DFT results

## Cu2MnIn (Fm-3m)
r²SCANh results
lattice parameter a: 6.199 Å
measured: a = 6.186 Å (L2_1 (Heusler))

## xenotime YPO4
r²SCAN+rVV10 results
lattice parameter a: 6.876 Å
c-axis lattice parameter: 6.020 Å
measured: a = 6.882, c = 6.018 Å (zircon)